DFT results

compound & space group & case & functional & remark & result & experimental value \\
\hline
Sr2Mn4Si3Ge & #38 & P = 8 GPa & optB86b-vdW & - & density of electronic states g(E) within roughly 0.2 eV on either side of the Fermi level 0.639 states/eV per atom; electron spin polarization in an energy window around E_F -27.37 %; largest local spin magnetic moment μ_spin 1.863 μB & - \\
Li2CaAg2Bi2 & #166 & - & WC & - & theoretical energy band gap 0.00 eV & - \\
MoGaF6 & #225 & - & MACE-MPA-0 (machine-learned potential) & - & shear modulus (VRH average) 40.32 GPa; VRH-averaged elastic modulus E 106.5 GPa; single-crystal elastic constant C11 249.9 GPa; single-crystal elastic constant C12 23.25 GPa; single-crystal elastic constant C44 16.67 GPa; VRH Poisson's ratio 0.320 & - \\
Nb3C2 & #127 & - & LDA & - & average volume per atom 11.7 Å³/atom & - \\
ordered AlAs0.375Sb0.625 & #160 & P = 8 GPa & r2SCAN & - & theoretical energy band gap 0.64 eV & - \\
C6H18Si2Se & C2/c & - & rVV10 & doubtful & hole conductivity effective mass (directional harmonic mean) 4.649 m₀ & - \\
ordered Hf0.5Ti0.5O2 & #6 & - & LDA & - & theoretical minimum vertical band gap 2.492 eV & - \\
Zr2S & #194 & - & rev-vdW-DF2 & - & density of electronic states g(E) within roughly 0.2 eV on either side of the Fermi level 0.436 states/eV per atom & - \\
C20H12As4S4 & #15 & - & LDA & doubtful & electron effective mass 2.27 m₀ & - \\
Fe2WCSn & #123 & ε_biax = +2% in the (001) plane & PBEsol & doubtful & spin-orbit-induced magnetic anisotropy energy (positive for an easy axis) 0.291 meV per atom; MCA energy density (+ easy axis, − easy plane) 3.563 MJ/m³ & - \\
CmO2 & #225 & ε_biax = -0.5% in the (111) plane & EV93 & doubtful & density of electronic states g(E) within roughly 0.2 eV on either side of the Fermi level 0.670 states/eV per atom; ⟨v_F⟩ 1.941 10⁵ m/s; electron spin polarization in an energy window around E_F 100 % & - \\
TiV6Mn2 & #12 & - & PET-OMat-S (machine-learned potential) & - & shear modulus (VRH average) 54.18 GPa; VRH-averaged elastic modulus E 148.3 GPa; VRH Poisson's ratio 0.369; longitudinal wave velocity of the polycrystalline aggregate 6.304 km/s; isotropic aggregate V_S 2.875 km/s; θ_D from the mean sound velocity 409.9 K & - \\
Ag6Pd & #148 & - & PBEsol & - & E_f -0.03 eV per atom & - \\
Xe & Im-3m & at 0.5 GPa & HSE06+D3 & - & lowest photon energy hν with α ≥ 10 μm⁻¹ 8.105 eV; reflectance at 589 nm 4.276 %; refractive index n (λ = 589 nm) 1.521; optical extinction coefficient at a wavelength of 589 nm 0.000; refractive index n (λ = 193 nm) 1.714; optical extinction coefficient at a wavelength of 193 nm 0.000 & Xe (solid, Fm-3m) at ambient pressure: refractive index = 1.49 (40 K) \\
LaY4 & #65 & - & r2SCAN & - & E_f 0.03 eV per atom & - \\
Pd2AuSn & #123 & - & WC & - & density of electronic states g(E) within roughly 0.2 eV on either side of the Fermi level 0.671 states/eV per atom & - \\